Crystal & Symmetry & Case & Functional & Remark & Result \\
\hline
(110)-oriented Au₄ScV surface & P4/mmm, tetragonal & 9.7 Å thick & hybrid DFT (HSE06) & - & net magnetic moment μ 0.47 μB/atom \\
(100)-oriented LiO₄RbW surface & I4̄, tetragonal & 5.8 Å thick & DFT (r2SCAN) & - & conduction band minimum below the vacuum level 1.34 eV \\
Ca2InGaN2 & P4mm & Cd substituting for Ga, 1 in 4 & MACE-MPA-0 (machine-learned potential) & - & energy of substitution 0.85 eV \\
YInSe3 & R3m & sheet, 1 layer & r2SCAN+D3(BJ) & doubtful & ionization potential (IP) 5.10 eV \\
(001)-oriented rock-salt uranium arsenide surface & - & 8.5 Å thick & DFT (PBEsol) & - & work function Φ 3.50 eV \\
BaSrCuGe & - & (11-20) film, about 9 Å thick (on the ordered crystal's own axes), with Li for the outermost Ba & hybrid DFT (HSE06) & - & electronic density of states near the Fermi level (within about 0.2 eV) 0.345 states/eV per atom; spin polarization P close to the Fermi level 4.52 %; largest local magnetic moment (spin contribution) 0.024 Bohr magnetons \\
Co₂NiW & I4/mmm, tetragonal & - & PET-OMat-S (machine-learned potential) & without LO-TO splitting & highest-frequency Γ mode without LO–TO splitting 243 1/cm \\
MoCo3 & Pmmn & (100) surface, 4.0 Å film & PBEsol+DMFT & - & largest local d moment surviving at long times in the paramagnet 0.505 Bohr magnetons; largest equal-time local magnetic moment of any d shell 1.838 Bohr magnetons; quasiparticle mass enhancement 1/Z 1.810 \\
MgHgTe2 & Pmn21 & (100) surface, 4.6 Å film & r2SCAN+rVV10+SOC & doubtful: it includes the strain energy of another functional's geometry & surface energy per unit area 0.31 J/m^2 \\
AgO₇P₂Sc & C2, monoclinic & neutral vacant phosphorus site (VP), 33 atoms per supercell & DFT (PBEsol) & - & net magnetic moment of the simulation cell (spin only) 3 Bohr magnetons; largest local magnetic moment (spin contribution) 0.513 Bohr magnetons \\
HfN₆NbTi₄ & P3m1, trigonal & neutral hafnium-on-titanium antisite (HfTi) (site 1 of 4), 48 atoms per supercell & DFT (r2SCAN) & - & average outward displacement of the defect's nearest neighbors 0.039 Å; largest displacement magnitude among host-lattice atoms 0.057 Å \\
As₃Ga₈P₂Sb₃ & Pm, monoclinic & neutral gallium-on-phosphorus antisite (GaP) (site 1 of 2), 32-site supercell, all Δμ = 0 relative to the elemental phases & r2SCAN+SOC & doubtful: it includes the strain energy of another functional's geometry & E_form 1.60 eV \\
Sb₃Se₄ & R3̄m, rhombohedral & atomically thin sheet, layer count 2 & HSE06+D3(BJ) & - & computed energy gap 0.00 eV \\
Ti5Si & R32 & (10-10) surface, 5.7 Å film & BEEF-vdW & - & work function Φ 3.54 eV \\
Ga8P3As5 & Cm & neutral P vacancy (site 1 of 3), 32-atom cell, from the pure elements & MACE-MPA-0 (machine-learned potential) & - & E_form 2.80 eV \\
Pt (platinum) & - & (311) face, 4.7 Å thick & hybrid DFT (HSE06) & - & electronic density of states near the Fermi level (within about 0.2 eV) 0.797 states/eV per atom \\
NNiSiSr & P4/nmm, tetragonal & - & SevenNet-0 (machine-learned potential) & doubtful: it relaxed to a cell whose proportions differ from the given one's by over 8% & C44 36.57 GPa; νH 0.348; polycrystalline longitudinal elastic wave velocity vl 5.340 km s⁻¹; vt (polycrystal) 2.581 km s⁻¹; θD from elastic constants 344.3 K \\
CrNi₆Sb & P4/mmm, tetragonal & neutral hydrogen at an interstitial site (Hᵢ), 32-site supercell, all Δμ = 0 relative to the elemental phases & PET-OMat-S (machine-learned potential) & - & E_form -0.11 eV \\
InGa4As5 & I-4m2 & (100) surface, 8.1 Å film & hybrid DFT (HSE06) & - & average nearest-neighbor distance 2.463 Å; film thickness (nucleus to nucleus) 6.756 Å; minimum nearest-neighbour distance 2.425 Å \\
(110)-oriented GaIr₂Zn surface & P4/mmm, tetragonal & 8.5 Å thick & TM & doubtful: it includes the strain energy of another functional's geometry & surface energy per unit area 2.36 J/m^2 \\
Co3Cu4 & R3m & - & DFT (PBEsol) & - & electronic density of states near the Fermi level (within about 0.4 eV) 0.733 states/eV per atom; spin polarization P close to the Fermi level -51.63 %; largest local magnetic moment (spin contribution) 1.631 Bohr magnetons \\
ZrNbMoN3 & P-3m1 & In substituting for Mo, 1 in 8 & DFT (PBEsol) & - & energy of substitution 2.70 eV \\
CaCuSi2 & Cmcm & - & DFT (LDA) & - & computed energy gap 0.00 eV \\
Zn4SSePoTe & I-4 & - & DFT (LDA) & - & hole eff. mass (directional harmonic avg.) 0.141 m_0; enthalpy of mixing ΔH_mix from the I4̄2m end members Zn₄SSeTe₂ and Zn₄SSePo₂ 1.414 meV per atom \\
BaSeTe & Imm2, orthorhombic & neutral selenium-on-tellurium antisite (SeTe) (4-fold site), 36-site supercell, all Δμ = 0 relative to the elemental phases & DFT (PBEsol) & doubtful: it relaxed to a cell whose proportions differ from the given one's by over 8% & E_form 0.14 eV \\
(010)-oriented Cu₂Ni₃Sn₂ surface & Cm, monoclinic & 3.9 Å thick & DFT (r2SCAN) & - & average nearest-neighbor distance 2.387 Å; film thickness (nucleus to nucleus) 2.574 Å; minimum nearest-neighbour distance 2.314 Å \\
BaMg4Ge3 & P4/mmm & neutral Ge interstitial, 32-atom cell, from the pure elements & DFT (r2SCAN) & - & E_form 1.47 eV \\
CaCrLa₂O₆ & R3̄, rhombohedral & - & rMS-RPBEl & doubtful: the run may have ended in a false, metastable or unconverged electronic or spin state & electronic density of states near the Fermi level (within about 0.4 eV) 0.348 states/eV per atom \\
Bi2O2BrI & P4mm & - & HSE06+D3(BJ) & doubtful: it includes the strain energy of another functional's geometry & enthalpy of formation -1.21 eV atom⁻¹ \\
GeS₂ (germanium disulfide) & Pc, monoclinic & lead-on-germanium substitution (PbGe) (site 1 of 6), 1 in every 12 substituted & DFT (PBEsol) & - & lattice parameter along the a axis 6.802 Å; b-axis lattice constant 22.62 Å; c lattice constant 6.968 Å; mean distance between the dopant and its 4 nearest neighbours 2.499 Å; per-atom volume change ΔV/V0 2.079 % \\
(010)-oriented monoclinic tungsten diphosphide surface & - & 9.4 Å thick & DFT (r2SCAN) & - & work function Φ 4.90 eV \\
Ru8SiGe7 & R3 & - & hybrid DFT (HSE06) & - & enthalpy of formation -0.50 eV atom⁻¹ \\